{"formula": "Ti3Ni3Al2", "sg": "Pm", "case": "-2% uniaxial strain along [001]", "xc": "PET-OMat-S (machine-learned potential)", "energy relative to the unstrained structure [meV atom⁻¹]": 2.938, "uniaxial stress (+ tensile, − compressive) [GPa]": -3.441}
{"formula": "wurtzite lithium bromide", "sg": "P6₃mc, No. 186", "case": "uniaxial [11̄00] strain of -4.5%", "xc": "DFT (PBEsol)", "energy relative to the unstrained structure [meV atom⁻¹]": 2.535, "uniaxial stress (+ tensile, − compressive) [GPa]": -0.672}
{"formula": "cobalt(II) oxide", "sg": "R3m, No. 160", "case": "(0001) in-plane biaxial strain of -3%, no out-of-plane cell relaxation", "xc": "DFT (PBEsol)", "remark": "doubtful", "energy relative to the unstrained structure [meV atom⁻¹]": 21.58}
{"formula": "Ti₃NbN₄", "sg": "P4/mmm, No. 123", "case": "uniaxial [110] strain of -1.2%", "xc": "GFN1-xTB (tight binding)", "energy relative to the unstrained structure [meV atom⁻¹]": 1.230, "uniaxial stress (+ tensile, − compressive) [GPa]": -4.222}
{"formula": "GeSi₂O₆", "sg": "C2, No. 5", "case": "uniaxial [100] strain of -2.4%", "xc": "PET-OMat-S (machine-learned potential)", "energy relative to the unstrained structure [meV atom⁻¹]": 1.677, "uniaxial stress (+ tensile, − compressive) [GPa]": -1.641}
{"formula": "HfMoN₂", "sg": "P6̄m2, No. 187", "case": "+2.4% equibiaxial strain in (112̄0)", "xc": "DFT (PBE)", "remark": "doubtful", "energy relative to the unstrained structure [meV atom⁻¹]": 24.24}
{"formula": "K₂TaNbO₆", "sg": "Amm2, No. 38", "case": "+1.5% equibiaxial strain in (001)", "xc": "PET-MAD-S 1.6 (machine-learned potential)", "energy relative to the unstrained structure [meV atom⁻¹]": 5.988, "average of the two in-plane principal stresses (tension taken as positive) [GPa]": 4.907}
{"formula": "bct tin", "sg": "I4/mmm, No. 139", "case": "-2.4% equibiaxial strain in (110)", "xc": "DFT (r2SCAN)", "remark": "doubtful", "energy relative to the unstrained structure [meV atom⁻¹]": 5.811}
{"formula": "Cd₂SSe", "sg": "P4̄m2, No. 115", "case": "-3.6% equibiaxial strain in (001)", "xc": "PET-OMAD-S (machine-learned potential)", "energy relative to the unstrained structure [meV atom⁻¹]": 10.04, "average of the two in-plane principal stresses (tension taken as positive) [GPa]": -1.760}
{"formula": "InGaN₂", "sg": "P4̄m2, No. 115", "case": "uniaxial [100] strain of +1%", "xc": "DFT (PBE)", "energy relative to the unstrained structure [meV atom⁻¹]": 0.801, "uniaxial stress (+ tensile, − compressive) [GPa]": 1.890}
{"formula": "silica", "sg": "Cc, No. 9", "case": "-3.6% axial strain along [010] at fixed cross-section", "xc": "rev-vdW-DF2", "energy relative to the unstrained structure [meV atom⁻¹]": 4.499, "uniaxial stress (+ tensile, − compressive) [GPa]": -2.778}
{"formula": "In₃Sb", "sg": "Pmm2, No. 25", "case": "(100) in-plane biaxial strain of -3.6%, no out-of-plane cell relaxation", "xc": "PET-OMAD-S (machine-learned potential)", "remark": "doubtful: it relaxed to a cell whose proportions differ from the given one's by over 8%", "energy relative to the unstrained structure [meV atom⁻¹]": 21.52, "average of the two in-plane principal stresses (tension taken as positive) [GPa]": -4.071}